First-principles data

Within HISS, an oxygen vacancy close to the interface between amorphous Al$_2$O$_3$ and (-201) β-Ga$_2$O$_3$ (a-Al$_2$O$_3$ side, 5.4 Å from interface 2, site with 3 Al nearest neighbors) (remark: one site in one model; not converged with the cell's size; a lower structure may be missing; the same calculation in HSE06 missed its lab check) is found to have a charge transition level (CTL) +2/0 with the β-Ga$_2$O$_3$ VBM set to zero of 5.22 eV.